Calculated properties

crystal & space group & system & functional & remark & result \\
\hline
Cu2GaAlO4 & Pnnm & (001) surface, 7.3 Å film & DFT (PBEsol) & - & nearest-neighbor distance averaged over all atoms 1.842 Å; z_max − z_min of the slab's atomic positions 5.988 Å; shortest interatomic distance 1.766 Å \\
monoclinic Sc2Ge4TaNbO16 & No. 5 & - & DFT (PBEsol) & doubtful & harmonic mean of the directional hole effective masses 2.981 m_e \\